Simulation summary

With B2GP-PLYP-D3(BJ)//ωB97X-D3(BJ), we obtain for the gas-phase fragmentation of Co(C₂H₄) into atomic cobalt and C₂H₄ (remark: not checked against measurements; the double hybrid and the other functionals disagree; a ground state's spin is unsure) a bond dissociation energy at 0 K of 0.12 eV.

Calculations on the gas-phase dissociation AlMe(hfac) → Al(hfac) + CH3 (hfac: hexafluoroacetylacetonato) with B2GP-PLYP-D3(BJ)//ωB97X-D3(BJ) (remark: not checked against measurements) yield a bond dissociation energy at 0 K of 2.95 eV.

With B2GP-PLYP-D3(BJ)//ωB97X-D3(BJ), we obtain for the gas-phase dissociation Pt(CO)2(CNMe) → Pt(CO)2 + CNMe (CNMe: methyl isocyanide) (remark: not checked against measurements) a bond dissociation energy at 0 K of 1.26 eV.

With PBE0-D3(BJ)//ωB97X-D3(BJ), we obtain for the gas-phase dissociation Zn(SMe)2 → Zn(SMe) + SMe (remark: not checked against measurements) a bond dissociation energy at 0 K of 3.20 eV.

With PBE0-D3(BJ)//ωB97X-D3(BJ), we obtain for the dissociation of RuOCl into RuO and Cl in the gas phase (remark: not checked against measurements; a ground state's spin is unsure) a bond dissociation energy at 0 K of 3.61 eV.

With PBE0-D3(BJ)//ωB97X-D3(BJ), we obtain for the dissociation of RhCl₃ into RhCl₂ and Cl in the gas phase (remark: not checked against measurements; a ground state's spin is unsure) a bond dissociation energy at 0 K of 2.00 eV.

With CCSD(T)//ωB97X-D3(BJ), we obtain for the dissociation of ZrOCl into ZrO and Cl in the gas phase (remark: not checked against measurements; some of this molecule's thresholds have a large triples correction; a ground state's spin is unsure) a bond dissociation energy at 0 K of 4.73 eV.

Calculations on the dissociation of LuI₂ into LuI and I in the gas phase with PBE0-D3(BJ)//ωB97X-D3(BJ) (remark: not checked against measurements) yield a bond dissociation energy at 0 K of 3.22 eV.